Relaxed structures from a DFT study of N on P's site at the B core of the 30° Shockley partial in BP (F-43m)

They can include metastable forms and reference structures, such as a clean host or a free molecule. Learned potentials proposed many of the starting structures, and made any amorphous part.

The defect in the dipole's cell (B288NP287), relaxed in r2SCAN:
576
Lattice="17.1489 -15.7539 0.7958 16.2748 15.7539 -0.6512 0 0 12.8304" pbc="T T T"
B 10.005 5.55 -0.206
P 10.01 7.539 -0.232
B 22.996 8.187 -0.199
P 13.771 4.908 -0.099
P 19.337 4.907 -0.087
B 15.625 5.56 -0.081
B 21.175 5.567 -0.132
P 15.608 7.524 -0.09
P 21.157 7.522 -0.138
B 11.884 8.181 -0.14
B 17.462 8.175 -0.089
P 17.467 10.139 -0.065
P 11.907 10.153 -0.113
B 13.775 10.803 -0.063
B 19.317 10.79 -0.085
P 17.545 2.287 -0.019
B 13.817 2.943 -0.048
B 19.38 2.946 -0.048
P 13.811 12.771 -0.002
P 19.339 12.753 -0.033
B 15.685 13.428 0.018
P 10.332 -0.367 0.145
B 12.125 0.315 0.074
B 10.366 -2.344 0.241
P 23.431 -5.547 0.364
B 8.579 -5.028 0.377
P 8.579 -3.116 0.374
P 25.329 -2.876 0.416
P 6.72 -5.63 0.468
B 25.31 -4.873 0.481
B 4.903 -2.348 0.574
P 4.955 -0.353 0.706
B 27.227 -2.274 0.763
B 3.172 0.332 0.789
P 32.959 -0.338 0.928
B 31.14 0.331 0.971
P 3.362 2.311 0.96
B 5.263 2.953 1.034
P 27.369 -0.298 1.1
P 5.305 4.924 1.104
B 27.6 3.017 1.226
P 27.62 4.96 1.254
B 7.188 5.554 1.261
B 9.074 8.209 1.341
P 9.143 2.242 1.433
P 25.77 2.388 1.403
P 10.963 4.902 1.431
B 23.937 5.603 1.366
P 23.925 7.545 1.376
B 11.001 2.93 1.493
B 22.15 2.949 1.482
P 16.56 4.905 1.531
P 22.111 4.915 1.453
B 12.827 5.558 1.489
B 18.406 5.559 1.517
P 12.817 7.527 1.476
P 18.387 7.52 1.509
B 14.679 8.179 1.512
B 20.232 8.172 1.478
P 14.693 10.147 1.539
P 20.231 10.127 1.498
P 7.672 -0.542 1.599
P 24.085 -0.288 1.647
B 20.414 0.326 1.621
P 14.762 2.287 1.579
P 20.322 2.29 1.551
B 16.606 2.943 1.573
B 16.553 10.799 1.552
P 16.587 12.765 1.61
B 18.444 13.424 1.599
B 16.821 -12.773 1.748
P 13.024 -0.342 1.711
P 18.581 -0.332 1.66
B 9.382 0.292 1.716
B 14.855 0.323 1.676
P 14.963 -13.438 1.755
P 16.867 -10.808 1.806
B 18.728 -10.154 1.824
P 18.747 -8.186 1.847
B 15.036 -7.531 1.842
P 15.022 -5.571 1.83
B 16.868 -4.914 1.818
P 11.288 -2.98 1.846
P 16.831 -2.952 1.765
P 22.445 -2.931 1.847
B 13.111 -2.306 1.785
B 18.68 -2.295 1.754
B 13.186 -10.143 1.853
P 13.191 -8.188 1.87
B 20.61 -7.534 1.889
P 20.606 -5.563 1.869
B 11.32 -4.94 1.885
B 22.468 -4.902 1.928
B 24.293 -2.238 1.911
P 24.356 -8.209 2.036
B 9.499 -7.566 1.966
P 9.491 -5.624 1.973
B 7.647 -2.438 1.965
B 25.766 0.528 1.982
P 26.24 -5.557 2.121
B 5.799 -4.983 2.095
P 5.808 -3.038 2.128
B 28.124 -4.929 2.272
P 28.164 -2.957 2.347
B 6.026 0.296 2.28
B 30.059 -2.318 2.411
P 2.263 -0.343 2.376
B 0.445 0.331 2.421
P 30.243 -0.338 2.566
B 28.465 0.334 2.64
P 6.213 2.261 2.63
P 28.513 2.329 2.776
B 8.13 2.87 2.945
P 8.133 4.873 2.91
B 26.701 5.614 2.879
B 24.841 3.112 2.967
P 24.842 5.013 2.966
B 10.006 5.55 3.002
P 10.007 7.539 2.977
B 23.002 8.179 3.008
P 11.959 2.279 3.144
P 23.058 2.332 3.097
P 13.768 4.905 3.111
P 19.341 4.907 3.117
B 15.624 5.559 3.128
B 21.18 5.566 3.069
P 15.609 7.524 3.118
P 21.16 7.522 3.066
B 11.879 8.186 3.066
B 17.463 8.176 3.119
P 17.471 10.141 3.143
P 11.894 10.163 3.091
B 13.768 10.805 3.146
B 19.323 10.792 3.122
B 23.089 0.354 3.191
P 17.55 2.288 3.185
B 13.813 2.94 3.162
B 19.385 2.946 3.154
P 13.808 12.773 3.216
P 19.354 12.757 3.174
B 15.679 13.429 3.234
P 17.724 -13.438 3.341
P 15.807 -0.333 3.282
P 21.303 -0.317 3.264
B 12.066 0.315 3.304
B 17.639 0.325 3.257
B 14.072 -12.764 3.386
B 19.598 -12.776 3.366
P 14.102 -10.803 3.437
P 19.65 -10.81 3.43
B 15.951 -10.149 3.42
P 15.962 -8.186 3.442
B 17.815 -7.532 3.447
P 17.802 -5.568 3.432
B 14.091 -4.919 3.434
P 14.051 -2.959 3.388
P 19.612 -2.949 3.388
B 15.886 -2.296 3.358
B 21.456 -2.28 3.399
P 10.231 -0.373 3.376
B 21.524 -10.164 3.491
P 10.428 -8.203 3.545
P 21.546 -8.189 3.511
B 12.267 -7.538 3.486
P 12.254 -5.584 3.477
B 19.656 -4.913 3.451
B 10.351 -2.33 3.453
B 23.418 -7.537 3.605
P 23.423 -5.549 3.571
B 8.554 -4.963 3.591
P 8.54 -3.002 3.589
P 25.31 -2.876 3.609
P 6.718 -5.626 3.676
B 25.297 -4.872 3.673
B 4.935 -2.351 3.78
B 27.236 -2.269 3.938
P 5.075 -0.371 3.888
B 25.799 0.53 3.867
B 3.244 0.323 3.969
P 27.476 -0.3 4.193
P 32.941 -0.338 4.161
B 31.122 0.333 4.209
P 3.374 2.304 4.16
B 5.27 2.945 4.231
P 5.309 4.921 4.308
B 27.615 3.027 4.406
P 25.792 2.39 4.468
P 27.625 4.966 4.455
B 7.19 5.554 4.467
B 9.069 8.218 4.548
P 10.955 4.904 4.644
B 23.934 5.61 4.6
P 23.925 7.549 4.6
P 24.175 -0.261 4.742
P 9.117 2.234 4.65
B 10.988 2.925 4.705
B 22.131 2.979 4.7
P 16.561 4.905 4.737
P 22.102 4.932 4.67
B 12.823 5.557 4.696
B 18.407 5.558 4.723
P 12.813 7.528 4.682
P 18.387 7.518 4.716
B 14.678 8.179 4.72
B 20.232 8.169 4.685
P 14.691 10.147 4.745
P 20.229 10.123 4.708
P 14.766 2.286 4.784
P 20.309 2.301 4.767
B 16.608 2.942 4.779
B 16.552 10.798 4.758
P 16.586 12.764 4.818
B 18.448 13.423 4.804
P 13.042 -0.341 4.899
P 18.559 -0.328 4.885
B 14.866 0.323 4.871
B 20.38 0.339 4.85
P 14.96 -13.436 4.971
B 16.819 -12.771 4.962
P 16.865 -10.807 5.016
B 18.727 -10.152 5.034
P 15.021 -5.57 5.039
B 16.865 -4.914 5.027
P 11.293 -2.981 5.046
P 16.815 -2.951 4.976
P 22.429 -2.92 5.046
B 13.117 -2.305 4.987
B 18.652 -2.291 4.965
B 9.274 0.282 4.986
B 13.189 -10.139 5.058
P 13.193 -8.186 5.078
P 18.746 -8.184 5.056
B 15.037 -7.53 5.051
B 20.61 -7.531 5.098
P 20.604 -5.559 5.077
B 11.322 -4.94 5.087
B 22.467 -4.895 5.135
B 24.282 -2.212 5.088
P 24.354 -8.207 5.244
B 9.5 -7.566 5.163
P 9.493 -5.625 5.162
P 26.23 -5.544 5.329
B 5.794 -4.988 5.307
B 7.622 -2.43 5.262
P 5.796 -3.046 5.354
B 28.112 -4.919 5.481
P 28.137 -2.943 5.559
B 30.032 -2.31 5.626
P 2.292 -0.343 5.564
B 0.473 0.331 5.614
B 5.911 0.315 5.554
P 7.612 -0.537 5.666
P 30.156 -0.326 5.8
B 28.313 0.357 5.876
P 6.189 2.275 5.853
P 28.467 2.334 5.989
P 8.128 4.882 6.121
B 26.706 5.604 6.087
B 8.121 2.882 6.157
B 24.899 2.968 6.164
P 24.873 4.938 6.168
B 10 5.564 6.215
P 10 7.563 6.193
B 22.996 8.188 6.216
B 23.197 0.398 6.344
P 11.969 2.279 6.347
P 23.072 2.339 6.289
P 13.771 4.908 6.317
P 19.335 4.909 6.328
B 15.626 5.559 6.335
B 21.173 5.57 6.284
P 15.609 7.524 6.325
P 21.156 7.524 6.278
B 11.878 8.19 6.27
B 17.462 8.175 6.327
P 11.896 10.163 6.292
B 13.766 10.805 6.349
B 19.318 10.788 6.33
P 21.359 -0.305 6.446
P 17.543 2.289 6.396
B 13.818 2.943 6.367
B 19.376 2.949 6.368
P 17.467 10.138 6.351
P 13.789 12.772 6.426
P 19.34 12.752 6.384
B 15.673 13.429 6.441
P 17.733 -13.438 6.546
P 15.789 -0.333 6.496
B 12.126 0.315 6.489
B 17.618 0.325 6.473
B 14.05 -12.771 6.598
B 19.605 -12.777 6.569
P 14.094 -10.806 6.647
P 19.654 -10.81 6.635
B 15.947 -10.151 6.63
P 17.803 -5.566 6.641
B 14.087 -4.919 6.643
P 14.045 -2.958 6.6
P 19.594 -2.942 6.589
B 15.879 -2.296 6.572
B 21.429 -2.265 6.579
P 10.334 -0.366 6.561
B 21.528 -10.165 6.697
P 15.961 -8.187 6.651
P 21.548 -8.187 6.718
B 12.265 -7.539 6.694
B 17.815 -7.531 6.656
P 12.249 -5.583 6.686
B 19.657 -4.909 6.659
B 10.367 -2.344 6.657
P 10.424 -8.201 6.754
B 23.419 -7.531 6.814
P 23.419 -5.543 6.78
B 8.579 -5.028 6.792
P 8.58 -3.116 6.789
P 25.302 -2.869 6.826
P 6.72 -5.63 6.883
B 25.287 -4.859 6.889
B 4.904 -2.348 6.99
P 4.955 -0.352 7.122
B 27.199 -2.251 7.171
B 3.174 0.334 7.206
P 32.958 -0.338 7.348
B 31.14 0.33 7.394
P 3.363 2.313 7.376
P 27.365 -0.29 7.502
B 5.264 2.957 7.45
P 5.308 4.931 7.521
B 27.6 3.014 7.645
P 27.62 4.959 7.672
B 7.19 5.564 7.678
P 9.144 2.243 7.848
P 25.765 2.398 7.812
P 10.961 4.906 7.846
B 23.935 5.608 7.784
P 23.924 7.547 7.793
B 9.061 8.256 7.774
B 11.001 2.933 7.907
B 22.14 2.967 7.91
P 16.56 4.905 7.947
P 22.106 4.926 7.876
B 12.825 5.562 7.902
B 18.406 5.559 7.934
P 12.814 7.532 7.889
P 18.387 7.519 7.926
B 14.678 8.181 7.926
B 20.233 8.171 7.895
P 20.232 10.126 7.914
B 24.07 -2.12 8.017
P 7.673 -0.541 8.014
P 24.048 -0.215 8.023
B 20.399 0.335 8.045
P 14.763 2.287 7.996
P 20.315 2.298 7.971
B 16.606 2.943 7.991
P 14.689 10.148 7.952
B 16.55 10.799 7.965
P 16.585 12.765 8.026
B 18.444 13.424 8.014
P 13.025 -0.342 8.127
P 18.571 -0.329 8.08
B 9.383 0.293 8.131
B 14.855 0.323 8.094
P 14.963 -13.438 8.173
B 16.821 -12.773 8.165
P 16.867 -10.808 8.223
B 18.729 -10.152 8.241
P 15.021 -5.571 8.247
B 16.866 -4.914 8.236
P 16.821 -2.951 8.188
P 22.363 -2.929 8.238
B 13.113 -2.306 8.202
B 18.663 -2.292 8.181
B 13.186 -10.143 8.269
P 13.191 -8.188 8.286
P 18.748 -8.184 8.264
B 15.035 -7.531 8.258
B 20.613 -7.529 8.306
P 20.605 -5.559 8.288
B 11.32 -4.939 8.301
B 22.469 -4.89 8.346
P 11.289 -2.98 8.263
B 9.499 -7.565 8.382
P 9.491 -5.623 8.389
B 7.649 -2.438 8.38
B 25.764 0.535 8.372
P 24.359 -8.191 8.456
B 5.799 -4.983 8.51
P 5.81 -3.038 8.544
P 26.226 -5.474 8.568
B 28.121 -4.923 8.674
B 6.027 0.297 8.695
P 28.084 -2.967 8.782
B 30.012 -2.319 8.844
P 2.263 -0.342 8.792
B 0.445 0.332 8.839
P 30.23 -0.344 8.985
P 6.214 2.262 9.045
B 28.441 0.297 9.069
P 28.502 2.309 9.199
P 8.134 4.877 9.323
B 26.7 5.613 9.296
B 8.131 2.872 9.359
B 24.841 3.113 9.384
P 24.841 5.013 9.382
B 10.005 5.556 9.414
P 10.005 7.55 9.392
B 23.002 8.179 9.425
P 23.06 2.328 9.517
P 13.768 4.906 9.525
P 19.341 4.907 9.537
B 15.623 5.559 9.543
B 21.18 5.567 9.493
P 15.608 7.524 9.532
P 21.159 7.522 9.486
B 11.879 8.191 9.479
B 17.463 8.176 9.534
P 11.893 10.166 9.505
B 19.323 10.792 9.536
B 23.091 0.342 9.614
P 11.96 2.278 9.558
P 17.55 2.288 9.604
B 13.812 2.941 9.577
B 19.385 2.946 9.577
P 17.47 10.14 9.557
B 13.766 10.805 9.56
P 13.799 12.771 9.629
P 19.355 12.757 9.587
B 15.674 13.429 9.645
P 15.807 -0.333 9.702
P 21.303 -0.318 9.68
B 12.066 0.315 9.719
B 17.64 0.325 9.679
P 17.725 -13.436 9.757
B 14.064 -12.773 9.802
B 19.601 -12.771 9.782
P 19.655 -10.802 9.846
B 15.948 -10.151 9.836
P 17.803 -5.568 9.849
P 14.051 -2.959 9.807
P 19.615 -2.95 9.81
B 15.885 -2.296 9.781
B 21.461 -2.277 9.828
P 10.232 -0.373 9.791
P 14.098 -10.808 9.853
B 21.534 -10.149 9.907
P 15.961 -8.187 9.858
P 21.563 -8.164 9.928
B 12.267 -7.538 9.902
B 17.814 -7.532 9.863
P 12.254 -5.584 9.893
B 14.091 -4.919 9.851
B 19.657 -4.914 9.871
B 10.351 -2.33 9.869
P 10.428 -8.203 9.961
B 23.447 -7.49 10.021
P 23.472 -5.468 9.995
B 8.554 -4.963 10.006
P 8.54 -3.001 10.005
P 6.718 -5.625 10.092
B 25.378 -4.608 10.166
B 4.936 -2.35 10.194
N 25.518 -3.031 10.34
P 5.076 -0.371 10.303
B 25.791 0.532 10.254
B 27.021 -2.428 10.394
B 3.245 0.324 10.383
P 27.418 -0.373 10.608
P 32.936 -0.338 10.575
B 31.113 0.329 10.625
P 3.376 2.306 10.574
B 5.271 2.947 10.645
P 5.312 4.925 10.721
B 27.611 3.023 10.82
P 25.794 2.381 10.879
P 27.625 4.962 10.87
B 7.192 5.56 10.879
B 23.935 5.606 11.018
P 23.925 7.546 11.017
B 9.076 8.22 10.964
P 24.226 -0.346 11.105
P 9.117 2.233 11.064
B 10.989 2.923 11.116
B 22.143 2.959 11.127
P 10.956 4.899 11.054
P 22.107 4.92 11.091
B 12.823 5.557 11.11
B 18.406 5.559 11.14
P 12.814 7.528 11.096
P 18.386 7.518 11.132
B 14.679 8.178 11.133
B 20.231 8.17 11.102
P 20.228 10.124 11.123
P 14.766 2.287 11.2
P 20.317 2.292 11.188
B 16.608 2.943 11.196
P 16.561 4.905 11.153
P 14.692 10.145 11.159
B 16.553 10.798 11.171
P 16.59 12.764 11.227
B 18.45 13.423 11.215
B 24.548 -2.364 11.347
P 13.042 -0.341 11.315
P 18.57 -0.331 11.305
B 14.866 0.323 11.288
B 20.395 0.328 11.276
P 14.957 -13.44 11.386
B 16.817 -12.772 11.377
P 16.865 -10.808 11.431
B 18.727 -10.151 11.449
B 16.866 -4.914 11.444
P 16.825 -2.952 11.397
P 22.527 -2.937 11.428
B 13.115 -2.305 11.404
B 18.67 -2.295 11.392
B 9.273 0.281 11.4
B 13.188 -10.141 11.473
P 13.192 -8.187 11.493
P 18.748 -8.184 11.471
B 15.036 -7.53 11.466
B 20.612 -7.529 11.513
P 15.021 -5.571 11.455
P 20.611 -5.56 11.493
B 11.322 -4.94 11.502
B 22.469 -4.898 11.549
P 11.292 -2.981 11.462
B 9.499 -7.567 11.578
P 9.493 -5.625 11.577
P 24.363 -8.197 11.657
B 5.793 -4.987 11.723
B 7.622 -2.43 11.678
P 26.254 -5.541 11.757
P 5.796 -3.045 11.769
B 28.13 -4.934 11.917
P 28.14 -2.965 11.98
B 30.031 -2.315 12.034
P 2.292 -0.343 11.976
B 0.473 0.33 12.026
B 5.911 0.315 11.968
P 7.611 -0.537 12.081
P 30.141 -0.332 12.21
B 28.285 0.336 12.284
P 6.188 2.274 12.267
P 28.459 2.322 12.401
P 8.129 4.879 12.533
B 26.705 5.602 12.501
B 8.12 2.88 12.57
B 24.907 2.952 12.58
P 24.875 4.927 12.584
P 23.099 2.282 12.703
B 23.257 0.307 12.768
P 11.969 2.279 12.761
P 15.792 -0.334 12.911
P 21.396 -0.331 12.862
B 17.623 0.323 12.888
P 17.733 -13.439 12.959
B 14.045 -12.776 13.011
B 19.605 -12.777 12.983
P 19.654 -10.81 13.049
B 15.945 -10.153 13.044
P 14.046 -2.958 13.015
P 19.648 -2.948 13.001
B 15.881 -2.297 12.987
B 21.524 -2.287 13.003
P 14.091 -10.81 13.061
B 21.528 -10.166 13.111
P 15.961 -8.188 13.065
P 21.55 -8.189 13.132
B 12.264 -7.54 13.109
B 17.816 -7.532 13.069
P 12.249 -5.584 13.101
P 17.807 -5.566 13.055
B 14.087 -4.919 13.058
B 19.663 -4.912 13.073
P 10.423 -8.203 13.168
B 23.421 -7.534 13.227
